Simulation summary

At the r2SCAN level, monoclinic NaNb3Te4O16 (P2_1/m, No. 11) shows a density of 5.19 g/cm^3, an energy relative to competing phases of -9 meV atom⁻¹ and a cohesion energy of 5.08 eV per atom.

At the optB86b-vdW level, monoclinic BiSe2 (C2/m, No. 12) shows a density of 7.36 g/cm^3 and an energy relative to competing phases of 23 meV atom⁻¹.

At the r2SCAN+rVV10 level, rhombohedral ordered InSe0.75S0.25 (R3m, No. 160) shows a density of 5.27 g/cm^3, an energy relative to competing phases of 5 meV atom⁻¹ and a cohesion energy of 3.38 eV per atom.

According to r2SCAN, ScMg2Ni (I4/mmm) has a density of 3.36 g/cm^3, an energy relative to competing phases of 48 meV atom⁻¹, a cohesion energy of 3.22 eV per atom and a density of states at the Fermi energy of 0.61 per eV per atom.

At the r2SCAN level, cubic MnRhBe2 (Fm-3m, No. 225) shows a density of 6.92 g/cm^3, an energy relative to competing phases of 4 meV atom⁻¹, a cohesion energy of 4.56 eV per atom and a density of states at the Fermi energy of 0.25 per eV per atom.

According to r2SCAN, tetragonal LiCa2FeN2 (P4_2/mnm, No. 136) has a density of 3.01 g/cm^3, an energy relative to competing phases of 1 meV atom⁻¹ and a cohesion energy of 4.09 eV per atom.

At the r2SCAN+D4 level, Bi2TeSe5 (Cmcm) shows a density of 5.76 g/cm^3, an energy relative to competing phases of 131 meV atom⁻¹ and a density of states at the Fermi energy of 0.05 per eV per atom.

At the r2SCAN level, HfZr2Bi3 (Cmcm) shows a density of 10.89 g/cm^3, an energy relative to competing phases of -9 meV atom⁻¹, a cohesion energy of 4.51 eV per atom and a density of states at the Fermi energy of 0.57 per eV per atom.

At the PBEsol level, CrB-type ScSi (Cmcm) shows a density of 3.44 g/cm^3, an energy relative to competing phases of -77 meV atom⁻¹ and a density of states at the Fermi energy of 0.52 per eV per atom. Measurements on ScSi (Cmcm) find a density of 3.363 g/cm³ (X-ray).

At the r2SCAN level, monoclinic Bi3Se2S2 (C2/m, No. 12) shows a density of 6.68 g/cm^3, an energy relative to competing phases of 124 meV atom⁻¹ and a density of states at the Fermi energy of 0.41 per eV per atom.

According to r2SCAN, tetragonal YCo9Si4 (I4/mcm, No. 140) has a density of 7.20 g/cm^3, an energy relative to competing phases of 9 meV atom⁻¹, a cohesion energy of 5.07 eV per atom and a density of states at the Fermi energy of 0.33 per eV per atom.

According to r2SCAN+rVV10, monoclinic GdPdSi3 (P2/m, No. 10) has a density of 6.46 g/cm^3, an energy relative to competing phases of 42 meV atom⁻¹, a cohesion energy of 5.31 eV per atom and a density of states at the Fermi energy of 0.21 per eV per atom.

According to r2SCAN+rVV10, rhombohedral Bi3InS6 (R3m, No. 160) has a density of 6.16 g/cm^3, an energy relative to competing phases of 42 meV atom⁻¹ and a cohesion energy of 3.35 eV per atom.

At the r2SCAN level, orthorhombic Y5Pd2In4 (Pbam, No. 55) shows a density of 6.91 g/cm^3, an energy relative to competing phases of -2 meV atom⁻¹, a cohesion energy of 4.29 eV per atom and a density of states at the Fermi energy of 0.58 per eV per atom.

At the r2SCAN level, triclinic KEuMo2O8 (P-1, No. 2) shows a density of 4.89 g/cm^3, an energy relative to competing phases of -29 meV atom⁻¹ and a cohesion energy of 5.56 eV per atom.

At the r2SCAN level, orthorhombic RuSi2 (Cmce, No. 64) shows a density of 6.25 g/cm^3, an energy relative to competing phases of -47 meV atom⁻¹ and a cohesion energy of 5.78 eV per atom.

At the vdW-DF-cx level, tetragonal Sb2OSe2 (P4/nmm, No. 129) shows a density of 6.32 g/cm^3, an energy relative to competing phases of 56 meV atom⁻¹ and a density of states at the Fermi energy of 0.01 per eV per atom.

According to r2SCAN, tetragonal Cd2OS (I-42d, No. 122) has a density of 5.59 g/cm^3, an energy relative to competing phases of 72 meV atom⁻¹ and a cohesion energy of 2.95 eV per atom.

At the r2SCAN+rVV10 level, trigonal In2Te (P-3m1, No. 164) shows a density of 6.56 g/cm^3, an energy relative to competing phases of 24 meV atom⁻¹, a cohesion energy of 2.87 eV per atom and a density of states at the Fermi energy of 0.32 per eV per atom. As measured, In2Te (phase not stated) has a density of 6.47 g/cm³.

At the r2SCAN level, tetragonal MnPd19 (P4/mmm, No. 123) shows a density of 11.54 g/cm^3, an energy relative to competing phases of 2 meV atom⁻¹, a cohesion energy of 4.13 eV per atom and a density of states at the Fermi energy of 1.27 per eV per atom.

According to r2SCAN+rVV10, tetragonal Sr3GeO5 (I4cm, No. 108) has a density of 5.26 g/cm^3, an energy relative to competing phases of 18 meV atom⁻¹ and a cohesion energy of 5.52 eV per atom.

At the r2SCAN level, orthorhombic Hf2N (Pnnm, No. 58) shows a density of 13.44 g/cm^3, an energy relative to competing phases of 4 meV atom⁻¹, a cohesion energy of 7.26 eV per atom and a density of states at the Fermi energy of 0.38 per eV per atom.

At the r2SCAN level, ThCr2Si2-type SrRh2As2 shows a density of 7.38 g/cm^3, an energy relative to competing phases of 8 meV atom⁻¹, a cohesion energy of 4.57 eV per atom and a density of states at the Fermi energy of 0.60 per eV per atom.

According to r2SCAN, orthorhombic Sr7SiN6 (Pbcn, No. 60) has a density of 4.70 g/cm^3, an energy relative to competing phases of -4 meV atom⁻¹ and a cohesion energy of 4.21 eV per atom.

At the r2SCAN level, Fe4Co3Ge (R-3m) shows a density of 8.33 g/cm^3, an energy relative to competing phases of 219 meV atom⁻¹, a cohesion energy of 4.55 eV per atom and a density of states at the Fermi energy of 0.86 per eV per atom.

According to r2SCAN+rVV10, monoclinic PbCu2HgTe2S2 (C2, No. 5) has a density of 6.84 g/cm^3, an energy relative to competing phases of 117 meV atom⁻¹, a cohesion energy of 3.10 eV per atom and a density of states at the Fermi energy of 0.21 per eV per atom.

At the r2SCAN+rVV10 level, Cu3VSe4 (P-43m) shows a density of 5.47 g/cm^3, an energy relative to competing phases of -100 meV atom⁻¹ and a cohesion energy of 4.07 eV per atom.

According to r2SCAN+rVV10, monoclinic NaAsS2 (P2_1/c, No. 14) has a density of 2.98 g/cm^3, an energy relative to competing phases of -44 meV atom⁻¹ and a cohesion energy of 3.30 eV per atom. Experimentally, NaAsS2 (P21/c) has a density of 2.86 g/cm³ (monoclinic, directly measured density).

According to r2SCAN, tetragonal VAl (P4/mmm, No. 123) has a density of 4.38 g/cm^3, an energy relative to competing phases of 49 meV atom⁻¹, a cohesion energy of 4.43 eV per atom and a density of states at the Fermi energy of 0.52 per eV per atom.

According to r2SCAN, TiMoN2 (P63/mmc) has a density of 7.33 g/cm^3, an energy relative to competing phases of 202 meV atom⁻¹, a cohesion energy of 6.01 eV per atom and a density of states at the Fermi energy of 0.69 per eV per atom.

According to r2SCAN+rVV10, orthorhombic Cs2MnSnTe4 (Fddd, No. 70) has a density of 4.81 g/cm^3, an energy relative to competing phases of 4 meV atom⁻¹ and a cohesion energy of 3.14 eV per atom.

According to r2SCAN+rVV10, Cu2HgSiTeS3 (Cm) has a density of 5.74 g/cm^3, an energy relative to competing phases of 85 meV atom⁻¹ and a cohesion energy of 3.57 eV per atom.